* amorphous Al<sub>2</sub>O<sub>3</sub> with 7.2 OH/nm², reaction O-H* + InCp → O-In* + CpH (InCp = (cyclopentadienyl)indium) at a full inhibitor layer of (dimethylamino)trimethylsilane (bound by SiMe3(NMe2) + H* → SiC3H9* + C2H7N; 2.7 per nm²), less one molecule per cell,, 1.11 nm² cell: r2SCAN+rVV10 (remark: not checked against measurements; one patch of a glass that a learned potential made; the slab has a lower form) TS energy relative to separated reactants -0.02 eV, activation energy from the adsorbed state 0.85 eV, shift of the transition-state energy by the inhibitor, inhibited less uninhibited surface, each at its best site 0.12 eV, reaction energy to the adsorbed products, relative to the separated reactants -1.15 eV, reaction energy between isolated reactants and isolated products -0.55 eV
* clean W(110), reaction [C6H5N]H* + Mo(NtBu)2(NMe2)2 → [C6H5N]Mo(NtBu)2(NMe2)* + HNMe2 (Mo(NtBu)2(NMe2)2 = bis(tert-butylimido)bis(dimethylamido)molybdenum) at a full inhibitor layer of aniline (bound by aniline → C6H6N* + ½ H2; 2.7 per nm²), less one molecule per cell,, 1.48 nm² cell: rev-vdW-DF2//r2SCAN+rVV10 (remark: not checked against measurements) TS energy relative to separated reactants -0.21 eV, activation energy from the adsorbed state 0.82 eV, reaction energy to the adsorbed products, relative to the separated reactants -0.69 eV, reaction energy between isolated reactants and isolated products -1.36 eV
* amorphous Si3N4 with 4.3 F and 4.3 NH per nm², reaction N-H* + Ru(EtCp)2 → N-Ru(EtCp)* + EtCpH (Ru(EtCp)2 = bis(ethylcyclopentadienyl)ruthenium), 1.16 nm² cell: ωB97M-V//r2SCAN+rVV10 (remark: r2SCAN+rVV10 missed its lab check on barriers; crowded by its periodic images; its edge-sharing tetrahedra may be unusually reactive; one patch of a glass that a learned potential made; the slab has a lower form) activation energy from the adsorbed state 2.90 eV
* amorphous TiO<sub>2</sub> surface with an OH density of 4.1 nm⁻² and chemisorbed O-MoO<sub>2</sub>(acac)* formed when MoO<sub>2</sub>(acac)2 reacts at O-H* and releases Hacac, reaction MoO2(acac)* + H2 → MoHO(OH)(acac)*, 1.46 nm² cell: HSE06-D3(BJ)//r2SCAN+rVV10 (remark: not checked against measurements; one patch of a glass that a learned potential made; the precursor's own reaction is doubtful) activation energy from the adsorbed state 2.10 eV, TS energy relative to separated reactants 1.96 eV, reaction energy with the products still adsorbed and the surface annealed, referenced to the separated reactants 0.81 eV
* disordered RuO2 layer on Ru(0001), with 3.8 OH per nm² (a model of ruthenium's native oxide), carrying the product of O-H* + RuO4 → O-RuO3(OH)*, reaction RuO3(OH)* + H2 → (RuO3(OH)·H2)* (with its H-H bond parted), 1.57 nm² cell, gas at 10 Pa: transition-state theory on optB88-vdW//r2SCAN+rVV10 (remark: not checked against measurements; its electronic state is in doubt; one patch of a glass that a learned potential made; the reference surface relaxed to a lower form; the surface rearranged as it relaxed) log10 of the net rate per site in s⁻¹ at 150 °C, ignoring competing reactions -8.7, log10 of the net rate per site in s⁻¹ at 250 °C, ignoring competing reactions -6.6, log10 of the net rate per site in s⁻¹ at 350 °C, ignoring competing reactions -5.1, log10 of the net rate per site in s⁻¹ at 450 °C, ignoring competing reactions -4.1
* amorphous HfO<sub>2</sub> with 6.7 OH/nm², reaction O-H* + HfCl4 → O-HfCl3* + HCl at a full inhibitor layer of imidazole (bound by imidazole + OH* → C3H3N2* + H2O; 3.3 per nm²), 1.19 nm² cell: HSE06-D3(BJ)//r2SCAN+rVV10 (remark: not checked against measurements; one patch of a glass that a learned potential made) reaction energy to the adsorbed products, relative to the separated reactants -1.43 eV
* bare cubic TaN(100), distorted, acetylacetone (enol) adsorbed, 1.54 nm² cell, gas at 10 Pa: transition-state theory on r2SCAN+rVV10 (remark: not checked against measurements; a structure isn't fully relaxed; the ideal slab's distortion is peculiar to this cell) log10(equilibrium coverage) of the molecularly adsorbed species at 250 °C, as a fraction of sites and with reactions neglected 0.0
* Ge(100)-(2×1), with one H on each dimer atom, reaction Ge-H* + MoCl5 → Ge-MoCl4* + HCl, 1.28 nm² cell, gas at 10 Pa: transition-state theory on rev-vdW-DF2//r2SCAN+rVV10 (remark: this method missed its lab check on sticking probabilities) lg(k<sub>rev</sub>/s⁻¹), T = 250 °C 9.1, log10 of the reaction probability per impingement at T = 250 °C -1.0
* (0001) surface of wurtzite CoO bearing 5.7 bridging OH groups per square nanometre, representing cobalt native oxide, reaction O-[C6H11]* + HfCl4 → O-HfCl3* + [C6H11]Cl* at a full inhibitor layer of 3-hexyne (bound by hexyne + H* → C6H11*; 2.8 per nm²), less one molecule per cell,, 1.40 nm² cell, gas at 10 Pa: transition-state theory on HSE06-D3(BJ)//r2SCAN+rVV10 (remark: not checked against measurements; an unconfirmed saddle; with estimated vibrations) log10 of the first-order rate constant for reaction of the adsorbed species, in s⁻¹, at 250 °C -20.5
* bare (100) face of TiC, reaction [C4H9S]* + Ru(tmm)(CO)3 → [C4H9S]Ru(tmm)(CO)2* + CO (Ru(tmm)(CO)3 = tricarbonyl(trimethylenemethane)ruthenium) at a full inhibitor layer of butanethiol (bound by BuSH → C4H9S* + H*; 2.5 per nm²), 1.21 nm² cell: r2SCAN+rVV10 (remark: not checked against measurements) reaction energy to the adsorbed products, relative to the separated reactants -0.51 eV, reaction energy between isolated reactants and isolated products 0.26 eV
* bare (100) face of TiN, reaction CH3S* + H2 → MeSH + H* at a full inhibitor layer of methanethiol (bound by MeSH → CH3S* + ½ H2; 6.2 per nm²), 1.78 nm² cell: rev-vdW-DF2//r2SCAN+rVV10 (remark: r2SCAN+rVV10 missed its lab check on layers' densities and losses) activation energy from the adsorbed state 0.97 eV, TS energy relative to separated reactants 0.90 eV, reaction energy to the adsorbed products, relative to the separated reactants 0.65 eV, reaction energy between isolated reactants and isolated products 1.53 eV, desorption energy of the gaseous by-product 0.88 eV
* NH<sub>2</sub>-terminated α-cristobalite SiO<sub>2</sub>(101) (4.9 NH<sub>2</sub>/nm²), (cyclopentadienyl)tris(dimethylamido)hafnium adsorbed, 1.63 nm² cell: r2SCAN+rVV10 (remark: not checked against measurements; the slab has a lower form; the surface is metastable, as it has a lower form) energy change on adsorption of the intact molecule (negative if bound) -0.91 eV
* amorphous Ta2O5 with 4.7 OH per nm², carrying the product of O-H* + MoCp2H2 → O-MoH(C5H5)2* + H2, H2 adsorbed, 1.27 nm² cell: transition-state theory on rev-vdW-DF2//r2SCAN+rVV10 (remark: not checked against measurements; one patch of a glass that a learned potential made; the precursor's own reaction is doubtful; the slab has a lower form) lg(k<sub>des</sub>/s⁻¹), molecular desorption, T = 450 °C 13.1
* bare W<sub>2</sub>N(001) isostructural with tetragonal β-Mo<sub>2</sub>N, HfCl4 adsorbed, 1.46 nm² cell: rev-vdW-DF2//r2SCAN+rVV10 (remark: not checked against measurements; its electronic state is in doubt; the slab has a lower form) energy change on adsorption of the intact molecule (negative if bound) -4.01 eV
* clean Ir(111), tetrakis(dimethylamido)hafnium adsorbed on a full inhibitor layer of (dimethylamino)trimethylsilane (bound by SiMe3(NMe2) → SiC5H14N* + ½ H2; 1.9 per nm²), 1.59 nm² cell, gas at 10 Pa: transition-state theory on r2SCAN+rVV10 (remark: not checked against measurements; with estimated vibrations) log10(equilibrium coverage) of the molecularly adsorbed species at 250 °C, as a fraction of sites and with reactions neglected -7.5
* Mo native oxide, modeled as a-MoO<sub>3</sub> with 4.1 OH/nm², bis(ethylcyclopentadienyl)ruthenium adsorbed on a full inhibitor layer of acetic acid (bound by AcOH + OH* → C2H3O2* + H2O; 4.1 per nm²), less one molecule per cell,, 1.46 nm² cell, gas at 10 Pa: transition-state theory on HSE06-D3(BJ)//r2SCAN+rVV10 (remark: not checked against measurements; a structure isn't fully relaxed; one patch of a glass that a learned potential made; the reference layer relaxed to a lower form; with estimated vibrations) log10(equilibrium coverage) of the molecularly adsorbed species at 250 °C, as a fraction of sites and with reactions neglected -9.5